DFT results

orthorhombic ordered Sc4Sn1.5Ge0.5N in Amm2 by HSE06 hybrid DFT (remark: doubtful: it includes the strain energy of another functional's geometry) -> Sc4Sn2N–Sc4Ge2N mixing energy (I4/mmm endmembers as reference) 11.38 meV per atom